First-principles data

a-InGaZnO (In:Ga:Zn = 1:3:6), O atom (bonded to 4 Zn; 3.72 Å from the defect) at an O vacancy holding one H (charge +1; as H on metal; the missing O was bonded to 2 Ga and 1 Zn; nearest metals Ga at 1.8 Å, Ga at 1.8 Å, Zn at 2.6 Å, Zn at 3.2 Å and Ga at 3.4 Å) | r²SCAN (remark: not checked against measurements; a learned potential made the glass; without the cell's charged background, about 0.2 eV higher per unit of positive charge; with the core hole its sign may differ) | O 1s BE shift (initial state only) vs. mean O BE of the defect-free film: 0.32 eV | initial-state oxygen 1s core-electron binding energy minus that of the same atom without the defect: 0.15 eV
amorphous In-Ga-Zn oxide (In:Ga:Zn = 2:1:1), O atom (bonded to 3 In; 3.26 Å from the defect) at interstitial H (charge +1; as a hydroxyl; nearest metals Ga at 2.3 Å, In at 2.6 Å, In at 2.8 Å, Ga at 3.1 Å and In at 3.2 Å) | r²SCAN (remark: not checked against measurements; a learned potential made the glass; includes a lasting rearrangement of the glass; without the cell's charged background, about 0.2 eV higher per unit of positive charge; with the core hole its sign may differ) | O 1s BE shift (initial state only) vs. mean O BE of the defect-free film: -0.22 eV | initial-state oxygen 1s core-electron binding energy minus that of the same atom without the defect: -0.14 eV